r²SCAN gives BeCdO2 [I-42d] a static dielectric constant κ of 11.5.

r²SCAN predicts that CdLa3O [Pm-3m] (+2% uniaxial deformation along [110]) has a ΔE vs. the undeformed cell of 2.992 meV per atom and an axial stress under uniaxial loading (tensile positive) of 1.799 GPa.